According to GGA-PBEsol, Zr3HfMg2N6 (C2) has a net magnetic moment μ of 0.00 Bohr magnetons per atom. According to optB86b-vdW, SnY2Te7 (I4/mmm) has a net magnetic moment μ of 0.00 Bohr magnetons per atom. At the r²SCAN+U level, W3AlO8 (P-1) shows a net magnetic moment μ of 0.00 Bohr magnetons per atom. At the r²SCAN level, Bi4O4TeCl2 (I4/mmm) shows a net magnetic moment μ of 0.00 Bohr magnetons per atom. At the r²SCAN level, WPb3N4 (I-43m) shows a net magnetic moment μ of 0.00 Bohr magnetons per atom. At the r²SCAN+rVV10 level, orthorhombic bismuth titanate (Aea2) shows a net magnetic moment μ of 0.00 Bohr magnetons per atom. At the r²SCAN+U level, molybdenum trifluoride (P6322) shows a net magnetic moment μ of 0.00 Bohr magnetons per atom. At the r²SCAN level, Na3LiMg4Al2(PO4)6 (Cc) shows a net magnetic moment μ of 0.00 Bohr magnetons per atom. According to r²SCAN+rVV10, AlCd2CuTe4 (I-4) has a net magnetic moment μ of 0.00 Bohr magnetons per atom. According to r²SCAN, Tc4ZrGe3 (Im-3m) has a net magnetic moment μ of 0.00 Bohr magnetons per atom. According to optB86b-vdW, In2BiTe4 (R-3m) has a net magnetic moment μ of 0.00 Bohr magnetons per atom. At the r²SCAN level, Al3BeCo (Cmcm) shows a net magnetic moment μ of 0.00 Bohr magnetons per atom. At the GGA-PBEsol level, Al4ZnNi (R-3m) shows a net magnetic moment μ of 0.00 Bohr magnetons per atom. At the r²SCAN level, LaIrO3 (Pnma) shows a net magnetic moment μ of 0.00 Bohr magnetons per atom. At the r²SCAN level, bismuth vanadate (R3m) shows a net magnetic moment μ of 0.00 Bohr magnetons per atom. According to r²SCAN, sodium orthoniobate (I-43m) has a net magnetic moment μ of 0.00 Bohr magnetons per atom.